DFT results

Within r2SCAN+rVV10 with HSE06 band edges, I4/m Nb5Se4(100) on Fm-3m CaF2(111) (remark: this method failed a lab check: a barrier's change between two metals on one substrate) is found to have an electron barrier of 2.54 eV and a hole barrier of 6.96 eV.
Zn(0001) on ZnTiO3(10−14) (ilmenite structure) was studied in r2SCAN+rVV10 (remark: this method failed a lab check: a work of adhesion's change between two substrates), where its work of separation equals 0.590 J/m², its work of adhesion (at most twice the metal's surface energy) equals 0.587 J/m² and its contact angle equals 89.0 degrees.